Compound & Case & Method & Result \\
\hline
the gas-phase reaction Hf(N(CH3)2)3Cp + HOSiH2OSiH2OH → Hf(OSiH2OSiH2OH)(N(CH3)2)3 + CpH & path: proton relay through the neighboring OH; second reactant: a molecular model of a pair of neighbouring silanols; surface modeled: silica & ωB97X-D3(BJ) & Δ‡S at 298 K and 1 bar (singlet PES, referenced to separated reactants) -235.3 J/(mol K); zero-point energy correction to the activation enthalpy from separated reactants (singlet pathway) -9.3 kJ/mol \\
gas-phase silylation Ni(CH2CHCH2)Cp + Si2H6 → Ni(SiH3)Cp + SiH3CH2CHCH2 & - & ωB97X-D3(BJ) & ΔS‡ for the triplet channel referenced to the isolated reactants (T = 298 K, p = 1 bar) -162.7 J/(mol K); zero-point energy contribution to the activation enthalpy relative to the separated reactants on the triplet pathway 6.1 kJ/mol \\